Simulation summary

compound, space group, case, theory, remark, result
Zn4AgAu3, "R-3m, no. 166", at 5 gigapascals, DFT (PBEsol), -, volume 15 Å3/atom
TaLu2LiO6, "P2_1/c, no. 14", lattice parameters set to LiLa2TaO6 values, DFT (LDA), -, computed minimum direct energy gap 3.815 eV
In3Ga5N8, "P3m1, no. 156", -, MACE-MPA-0 (machine-learned potential), without LO-TO splitting, highest-frequency Γ mode without LO–TO splitting 669 cm^-1
AlAsO4, Fd-3m, -, DFT (PBEsol), -, highest zone-center phonon frequency of the computed cell 1001 cm^-1; polycrystalline Poisson's ratio ν (Hill average) 0.355